compound, symmetry, system, functional, remark, result
(110) surface of silicon with every outermost atom terminated by a single hydrogen atom, -, "etch step (*Si)(*SiH)2SiF + HCl(g) → (*SiH)2SiClF + *SiH (HCl breaking the Si-Si back bond), 1.25 nm² surface cell", HSE06-D3(BJ)//r2SCAN+rVV10 with a ωB97M-V cluster correction, r2SCAN+rVV10 missed its lab check on barriers, activation barrier (from the adsorbed state) 2.34 eV; transition-state energy (relative to the separated reactants) 2.11 eV; reverse barrier 2.79 eV
amorphous InGaZnO_x (In/Ga/Zn molar ratio 5/1/6), -, "O atom (neighbours Zn at 1.95 Å (which has 4 O), Zn at 2.03 Å (4 O), Zn at 2.08 Å (3 O), In at 2.21 Å (5 O); 2.55 Å from the defect) at interstitial H (charge -1; as H on metal; nearest metals Zn at 1.7 Å, Zn at 1.8 Å, Zn at 2.7 Å, Zn at 3.1 Å and Zn at 3.2 Å)", HSE06 ΔSCF on r2SCAN geometries, "not checked against measurements; a learned potential made the glass; usually not the lowest form at this charge; without the cell's charged background, about 0.2 eV higher per unit of positive charge", core-level O 1s binding-energy shift (relative to its element's mean in the defect-free film) -0.34 eV
bare (100) face of TiN, -, "reaction [C5H7O2]* + Zr(NMe2)4 → NMe2* + [C5H7O2]Zr(NMe2)3* (Zr(NMe2)4 = tetrakis(dimethylamido)zirconium) at a full inhibitor layer of acetylacetone (enol) (bound by Hacac → C5H7O2* + ½ H2; 3.4 per nm²), 1.78 nm² surface unit cell, gas-phase pressure of 10 Pa", transition-state theory on rev-vdW-DF2//r2SCAN+rVV10, "not checked against measurements; from a constrained structure, not a true saddle; with estimated vibrations", log10 of the reaction probability per collision (250 °C) -46.9
monoclinic HfO2(001) ALD starting surface with 7.6 bridging hydroxyls (OH) per nm², -, "reaction O-H* + TaCl5 → O-TaCl4* + HCl (first ligand exchange), 1.06 nm² surface cell", r2SCAN+rVV10, -, Bader charge of the reacting H atom at the transition state 0.52 e; Bader charge of the reacting Ta atom at the transition state 2.75 e; Bader charge of the reacting Cl atom at the transition state -0.54 e
RhSi, "Pnma, no. 62", Si(i), RPBE + dilute-defect thermodynamics, not checked against measurements; may not be converged with the cell's size; may depend on the cell's size, effective formation energy at low temperature (stoichiometric crystal) 2.64 eV
dissociative electron capture by Pd(OH)2 in the gas phase giving Pd(OH) + OH⁻, -, -, r2SCAN-D4//ωB97X-D3(BJ), not checked against measurements, thermochemical threshold energy at 0 K 1.26 eV
polar orthorhombic (Pca21) ZrO2 with Mo on 12.5% of the cation sites and compensating vacancies on 6.25% of the cation sites, -, "stress-free, one quasi-random Zr26Mo4O64 cell, single domain, axis 1 the long one and 3 along the polarization as counted from fluorite", r2SCAN, "not checked against measurements; uncertain, as one strain is very soft", piezoelectric constant d31 -9.2 pm/V; piezoelectric constant d32 -3.2 pm/V; piezoelectric constant d15 -13.0 pm/V; piezoelectric constant d24 12.7 pm/V
isolated neutral B–K diatomic system, -, "lowest state found, head-on (180° c.m. scattering), c.m. energies", scalar-relativistic CCSD(T), not checked against measurements, distance of closest approach (at 1 eV) 1.904 Å; distance of closest approach (at 3 eV) 1.654 Å; distance of closest approach (at 10 eV) 1.277 Å; distance of closest approach (at 30 eV) 0.996 Å; distance of closest approach (at 100 eV) 0.734 Å; distance of closest approach (at 300 eV) 0.4908 Å
amorphous InGaZnO4, -, "O atom (bonded to 1 In, 1 Ga and 2 Zn; 3.96 Å from the defect) at an O vacancy holding one H (charge +1; as H on metal; the missing O was bonded to 1 In, 1 Ga and 2 Zn; nearest metals Zn at 2.1 Å, Ga at 2.1 Å, In at 2.1 Å, Zn at 2.3 Å and Zn at 3.3 Å)", LAK on r2SCAN geometries, such values missed their lab check; a learned potential made the glass, quadrupole coupling C_Q of ¹⁷O -2.25 MHz
near-interface H interstitial in the m-HfO2(001)/a-SiO2 stack, -, "site in a-SiO2 at 1.5 Å from interface no. 1, bound to 1 O in the +1 state and to 1 Si in the -1 state", HSE06, one site in one model; this method missed its lab check; includes rebonding, mass-weighted displacement ΔQ between the charge states (+1/-1) 15.3 amu^½ Å
InMe3 adsorbed on bare bixbyite In2O3(111), -, "not dissociated, surface concentration 0.56E14 cm-2", r2SCAN+rVV10, "at best metastable, as a reacted form is lower in r2SCAN+rVV10", net Bader charge on the adsorbate 0.11 e; vacuum level shift on adsorption -0.30 eV
Pb2ZrTiO6, R3m, interstitial Na, r2SCAN with HSE06 band edges + a polaron self-interaction correction, a lower state may be missing; the host's gap is unsure, transition level above valence band (+1/0) 3.29 eV; transition level below conduction band (+1/0) 0.59 eV
CH3C(C)CH* → CH3CC* + CH* on Al-terminated Al3Ti(110), -, -, RPBE//rev-vdW-DF2, not checked against measurements, reaction energy (each species adsorbed separately) 0.91 eV
a 3-layer stack of WSi2N4 in AbBcBbA CaAbAaC AcCbCcA stacking, -, "sites lettered from the bottom, anions in capitals", HSE06 on r2SCAN+rVV10 geometries, not checked against measurements, computed band gap 2.6 eV
polar o-HfO2 with 3.12% of the cations replaced by Ca and 1.56% of the O sites left vacant as compensation, -, "(111) film, biaxial strain ε = -3%, one quasi-random cation arrangement in a Hf31CaO63 cell", r2SCAN+rVV10, -, density 10.621 g/cm³; effective polar phonon frequency 321 cm-1
gaseous SiF, -, name: fluorosilylidyne radical, binary-encounter-Bethe (BEB) theory on Hartree-Fock orbitals with an ωB97M-V threshold, not checked against measurements, "electron-impact ionization rate coefficient (Maxwellian electrons, kT = 2 eV) 5.7e-16 m³/s; electron-impact ionization rate coefficient (Maxwellian electrons, kT = 3 eV) 2.7e-15 m³/s; electron-impact ionization rate coefficient (Maxwellian electrons, kT = 5 eV) 1.1e-14 m³/s; electron-impact ionization rate coefficient (Maxwellian electrons, kT = 10 eV) 4.1e-14 m³/s"
the Al adatom on Al-terminated CsCl-type OsAl(111), -, "ideal cut, lowest-energy termination", RPBE, the same calculation in r2SCAN missed its lab check on pure metals' adatoms; this ideal face wouldn't be stable in equilibrium; uses lower magnetic states in which it wasn't relaxed, migration barrier 0.85 eV
α-quartz SiO2, "P3221, no. 154", "Mg(Si)–v(O) pair, charge +1, spin 1/2, about C1 symmetry, nucleus: Mg with 3 O at 1.80 to 1.96 Å, part of the defect, 1.96 Å from the atom with the most spin", PBEsol on HSE06 geometries, "HSE06, which gave the structure, may spread the hole too far", quadrupole coupling eQVzz/h of ²⁵Mg -31.8 MHz; net spin on the atom (in its Voronoi cell) -0.007 electrons
reaction SiH2Cl2* → SiHCl2* + H* on Si-terminated CoSi2(111) precovered with 5.4 SiCl per nm², -, surface cell area 1.12 nm², RPBE//rev-vdW-DF2, the clean surface's value is doubtful, "energy of the transition state less that on the clean surface, both relative to the gas 0.79 eV"
gas-phase TS for protolytic formation of Zn(HCOO)Cl from ZnCl2 and HCOOH with release of HCl, -, on the S = 0 spin surface, ωB97X-D3(BJ), -, Zn-Cl distance (breaking bond) 2.53 Å; Zn-Cl Mayer bond order (breaking bond) 0.36; H-O distance (breaking bond) 1.76 Å; H-O Mayer bond order (breaking bond) 0.07; Zn-O distance (forming bond) 1.92 Å; Zn-O Mayer bond order (forming bond) 0.78
cubic Sc2O3, -, "C(i) migration, path: the lowest for long-range travel, charge +4", r2SCAN, a rival form or path lies close; not checked against measurements, migration volume (positive if pressure raises the barrier) -1.1 Å³; slope of the migration barrier with tensile biaxial strain in the (001) plane (minimum over orientations) -88 meV/%; slope of the migration barrier with tensile biaxial strain in the (001) plane (maximum over orientations) 74 meV/%; slope of the migration barrier with tensile strain under uniaxial stress along [110] (minimum over orientations) -46 meV/%; slope of the migration barrier with tensile strain under uniaxial stress along [110] (maximum over orientations) 82 meV/%
ZrO2, Pca21, Er on Zr's site, HSE06, the host's gap may be too narrow; not checked against measurements; 4f levels left out, transition level above valence band (+1/-1) 0.86 eV; transition level below conduction band (+1/-1) 4.67 eV
Mo(NH2)(HF)F bound to the (001) face of β-Mo2N terminated by both molybdenum and nitrogen, -, -, RPBE//rev-vdW-DF2, the same calculation in rev-vdW-DF2 missed its lab check, "formation energy (against Mo(s), HF(g), NH3(g) and H2(g)) -1.07 eV"
"SiH2(NMe2)2 adsorbed on Ir(111), with a quarter layer of O in fcc hollows (2×2)", -, "not dissociated, surface concentration 0.98E14 cm-2", r2SCAN+rVV10, "not checked against measurements; at best metastable, as a reacted form is lower in r2SCAN+rVV10", adsorption energy (negative if bound) -1.83 eV
gas-phase dissociative electron attachment e⁻ + Ru(cod)(CO)3 → Ru(cod)(CO)2⁻ + CO, -, "cod: 1,5-cyclooctadiene", B2GP-PLYP-D3(BJ)//ωB97X-D3(BJ), not checked against measurements, thermochemical threshold energy at 0 K 0.36 eV
gaseous SnH3(OSiMe3), -, name: trihydrido(trimethylsiloxo)tin, ωB97M-V//ωB97X-D3(BJ), -, Sn 5p share of the extra electron's orbital in the relaxed anion 47 %; Sn 5s share of the extra electron's orbital in the relaxed anion 18 %; H 1s share of the extra electron's orbital in the relaxed anion 17 %; O 2p share of the extra electron's orbital in the relaxed anion 11 %; root-mean-square radius of the extra electron's orbital in the relaxed anion 2.1 Å
"SiCl4 on hydroxylated wurtzite ZnO (10-10) with 3.0 on-top OH, 3.0 bridging OH and 3.0 co-adsorbed H2O molecules per nm²", -, "not dissociated, surface concentration 0.75E14 cm-2", RPA@PBEsol//r2SCAN+rVV10, "not checked against measurements; partly dissociated, with a bond stretched by over 18%; at best metastable, as a reacted form is lower in r2SCAN+rVV10; a bond of the surface opens", adsorption energy (negative if bound) -0.27 eV
reaction Ni(dmap)* → Ni* + dmap* on Si-terminated NiSi2(111), -, dmap: 1-dimethylamino-2-propoxide, r2SCAN+rVV10//rev-vdW-DF2, this method puts whole depositions too far uphill, reaction energy (each species adsorbed separately) 0.15 eV
Si (Fd-3m) with Sb on 3.12% of the Si sites (1.5×10²¹ cm⁻³), -, "periodic array of neutral dopants, at the undoped r2SCAN lattice, no spin-orbit coupling", LAK on r2SCAN geometries, not checked against measurements, shift of the valence band edge on doping (aligned at the host's cores) -0.077 eV; spectral weight kept by the valence band edge 99 %; share of the valence band edge on Sb 6.3 %; shift of the conduction band edge on doping (aligned at the host's cores) -0.117 eV; spectral weight kept by the conduction band edge 96 %; share of the conduction band edge on Sb 9.3 %
an isolated pair of neutral Ga and Re atoms, -, "lowest electronic state found, head-on collision, by centre-of-mass energy", scalar-relativistic Hartree-Fock, "not checked against measurements; lacks spin-orbit coupling, which matters here", distance of closest approach (at 3 eV) 1.969 Å; distance of closest approach (at 10 eV) 1.685 Å; distance of closest approach (at 30 eV) 1.420 Å; distance of closest approach (at 100 eV) 1.130 Å
gas-phase reaction SiH2(CH3)2 → Si(CH3)2 + H2, -, -, optB88-vdW//PBE0-D3(BJ), the same calculation in ωB97M-V missed its lab check on main-group barriers, activation enthalpy at 298 K (one step) 251.6 kJ/mol
aluminum- and fluorine-doped tetragonal HfO2 (space group P42/nmc) with Al on 3.12% of the cation sites and F on 1.56% of the anion sites, -, "fully relaxed, single Hf31AlO63F SQS", PBEsol, "the same calculation in r2SCAN+rVV10 missed its lab check; the tetragonal cell is distorted, and is tetragonal only on average; functionals disagree widely; the atoms moved further after the cell was relaxed, which leaves some stress", mean static permittivity (at fixed strain) 28.6; lowest principal static permittivity (at fixed strain) 18.7; middle principal static permittivity (at fixed strain) 33.4; highest principal static permittivity (at fixed strain) 33.7